Simulation summary

Formula	System	Functional	Remark	Shortest bond from adsorbate H to surface Ge [Å]
atomic H adsorbed on Ge(111), with one H on each top Ge atom	surface concentration 0.80E14 cm-2	r2SCAN+rVV10	at best metastable, as a reacted form is lower in r2SCAN+rVV10; a bond of the surface opens	1.55